r2SCAN+rVV10//rev-vdW-DF2 predicts that CHCHCHCHCCHC* + O* → CCHCHCHCCHC* + OH* on Ir(111) (remark: the same calculation in rev-vdW-DF2 missed its lab check) has an Ea relative to separately adsorbed reactants of 1.74 eV.
optB88-vdW//rev-vdW-DF2 gives the reaction Ru(PhEt)(chd)* + O* → Ru(cyclo[C(CHCH3)CHCHCHCHCH])(chd)* + OH* on Ru(10-11) (PhEt: ethylbenzene, chd: 1,3-cyclohexadiene) (remark: the same calculation in rev-vdW-DF2 missed its lab check) an Ea relative to separately adsorbed reactants of 1.60 eV.
rev-vdW-DF2 gives MoOCl4* + B* → MoOCl3* + BCl* on Mo(110) (remark: this method missed its lab check; the barrier may be far too high, as the path may not begin at the reactant's lowest pose) an Ea relative to separately adsorbed reactants of 0.74 eV.
rev-vdW-DF2 gives NH2* + O* → NH* + OH* on Rh(211) (remark: this method missed its lab check) an Ea relative to separately adsorbed reactants of 1.10 eV.
optB88-vdW//rev-vdW-DF2 predicts that the reaction SiCl* + H* → HCl* + Si* on Co/Si-terminated CoSi(100) precovered with 16.2 Si per nm² (simulation cell of 1.17 nm² in the surface plane) (remark: the same calculation in rev-vdW-DF2 missed its lab check on clean surfaces' barriers; the surface itself rearranges; the layer rearranges into a lower form than its reference; an adsorbed state may be short-lived; the barrier may be far too high, as the path may not begin at the reactant's lowest pose; the layer is metastable) has an Ea relative to separately adsorbed reactants of 2.69 eV.
r2SCAN+rVV10//rev-vdW-DF2 gives the reaction NiCp(NO)* + H* → Ni(NO)* + CpH* on Ni-terminated δ-Ni2Si(100) (axes b < a < c) (remark: the same calculation in rev-vdW-DF2 missed its lab check; the saddle is only one stage's, and another may be higher; DFT didn't follow the whole path) an Ea relative to separately adsorbed reactants of 0.57 eV.
RPBE//rev-vdW-DF2 gives the reaction of adsorbed SiH4 with adsorbed F to form adsorbed SiH3 and adsorbed HF on the Si-terminated (110) facet of Mo3Si an Ea relative to separately adsorbed reactants of 1.66 eV.
r2SCAN+rVV10//rev-vdW-DF2 gives the reaction Ru(Me-amd)* + H* → Ru* + HMe-amd* on Ru/Si-terminated CsCl-type RuSi(110) (HMe-amd: N,N'-dimethylacetamidine, Me-amd: N,N'-dimethylacetamidinate) (remark: the same calculation in rev-vdW-DF2 missed its lab check; only an estimate, as no saddle converged) an Ea relative to separately adsorbed reactants of 1.22 eV.
RPBE//rev-vdW-DF2 gives WOF4* + B* → WOF3* + BF* on W(110) an Ea relative to separately adsorbed reactants of 0.80 eV.
rev-vdW-DF2 gives the step in which adsorbed Al(C2H5)2 and adsorbed IrF6 react to give adsorbed Al(C2H5)2F and adsorbed IrF5 on Al/Ir-terminated IrAl(110) (remark: this method missed its lab check; the surface itself rearranges) an Ea relative to separately adsorbed reactants of 0.23 eV.
optB88-vdW//rev-vdW-DF2 gives the reaction Co(iPr-amd)2* + O* → Co(iPr-amd)* + CH3CH(CH3)NC(CH3)(O)NCH(CH3)CH3* on Co(0001) (iPr-amd: N,N'-diisopropylacetamidinate) (remark: the same calculation in rev-vdW-DF2 missed its lab check; the barrier may be far too high, as the path may not begin at the reactant's lowest pose; only an estimate, as no saddle converged) an Ea relative to separately adsorbed reactants of 3.11 eV.
r2SCAN+rVV10//rev-vdW-DF2 gives the reaction Pt(acac)* + H* → Pt* + Hacac* on Pt(111) (Hacac: acetylacetone (enol), acac: acetylacetonate) (remark: the same calculation in rev-vdW-DF2 missed its lab check; the saddle is only one stage's, and another may be higher; DFT didn't follow the whole path) an Ea relative to separately adsorbed reactants of 0.61 eV.
rev-vdW-DF2 predicts that the reaction Ti(CH3CH(CH3)O)4* + H* → Ti(CH3CH(CH3)O)3* + CH3CH(CH3)OH* on N/Ti-terminated TiN(100) (remark: this method missed its lab check; the saddle is only one stage's, and another may be higher; DFT didn't follow the whole path) has an Ea relative to separately adsorbed reactants of 1.64 eV.
optB88-vdW//rev-vdW-DF2 predicts that the reaction Al(CH3)2ClF* + RuF4* → Ru(CH3)F4* + Al(CH3)ClF* on the Al-terminated RuAl(100) surface (remark: the same calculation in rev-vdW-DF2 missed its lab check; the barrier may be too low, as DFT didn't follow the whole path) has an Ea relative to separately adsorbed reactants of 0.99 eV.
RPBE//rev-vdW-DF2 predicts that the step in which adsorbed RhCl(PF3)2 and adsorbed AlI2 react to give adsorbed Rh(PF3)2 and adsorbed AlClI2 on Al/Rh-terminated RhAl(110) (remark: a pose with a barely broken bond is lower; only an estimate, as no saddle converged; the top lies below the separated reactants or products) has an Ea relative to separately adsorbed reactants of -0.16 eV.
RPBE//rev-vdW-DF2 predicts that CHCHCHC* + O* → CCHCHC* + OH* on Ni(111) has an Ea relative to separately adsorbed reactants of 1.29 eV.